First-principles data

compound; system; method; remark; NQCC C_Q for ¹⁷O [MHz]; EFG asymmetry parameter η
amorphous InGaZnO4 (cooled at 270 K/ps); "O atom (bonded to 2 In and 1 Ga; 3.63 Å from the defect) at an O vacancy holding two H (charge 0; as two H on metals; the missing O was bonded to 2 In and 2 Ga; nearest metals Ga at 1.8 Å, In at 2.1 Å, Ga at 2.4 Å, In at 2.5 Å and In at 3.6 Å)"; r2SCAN meta-GGA; "such values missed their lab check; a learned potential made the glass"; 5.01; 0.34